Simulation summary

Within hybrid DFT (HSE06), Bi2SiO5 [Cmc21] is found to have a theoretical smallest direct band-gap energy Eg,dir of 4.02 eV and a theoretical E_gap with SO coupling of 3.68 eV.